Simulation summary

1. adsorbate-free Ir(111), band of the Ir-H stretch of IrH bonded to 9 Ir (one mode per cell) at the reacting site before the step Et* + H* → C2H6 (earlier: C2H6 dissociates at a bond to H), cell covering 1.0 square nanometres: r²SCAN+rVV10 mean bond distance of the stretching bonds 1.591 Å, Cartesian force constant of the bonded pair projected onto the bond axis 16.6 eV/Å²
2. the reaction Pt(CH3)2(cod)(g) + 45/4 O2(g) → Pt(s) + 10 CO2(g) + 13/2 H2(g) + 5/2 H2O(g), cod: 1,5-cyclooctadiene: ωB97M-V with measured sublimation enthalpies (remark: this method missed its lab check) enthalpy of reaction at 298 K -47.44 eV
3. AlSb (F-43m) with Te on 1.56% of the Sb sites (2.7×10²⁰ cm⁻³), periodic array of neutral dopants, at the undoped r2SCAN+rVV10 lattice, no spin-orbit coupling: r2SCAN (remark: not checked against measurements) impurity scattering potential for electrons (rms matrix element times cell volume) at q = 1.02 Å⁻¹ and 0.02 eV from the conduction band edge 100 eV Å³
4. a free-standing (-111) film of 6 cation layers cut from monoclinic (P21/c) ZrO2, 2×1 cell, bare, doped with 2 La for Zr and 1 O vacancy per 89 Å² cell, dopants in the second cation layer: r²SCAN+rVV10 (remark: not checked against measurements; the k-mesh can miss a band edge) ionisation energy at the face closer to the dopants 6.65 eV, ionization energy at the surface far from the dopants 6.82 eV, EA (surface nearest the dopants) 2.99 eV, electron affinity χ on the far side of the film 3.16 eV, theoretical E_g (counting any surface states) 3.7 eV